formula & space group & system & method & remark & net spin moment of the cell [μB] \\
\hline
B2 NiMn & Pm$\bar{3}$m, #221 & Pb$_{\mathrm{Ni}}$, 1 in 16 & DFT-PBEsol & doubtful & 66.41 \\